DFT results

formula; system; method; remark; E_rem, lowest value among the sites found, any ligands sourced from the surface [eV]
initially bare Si(100), with buckled dimers (p(2×2)), after adsorbing 13.5 Br per nm²; removal of one surface atom as SiBr3(g), 1.18 nm² cell; r2SCAN+rVV10; "not checked against measurements; a rebuilt layer, which a real surface needn't reach; an upper bound"; 2.48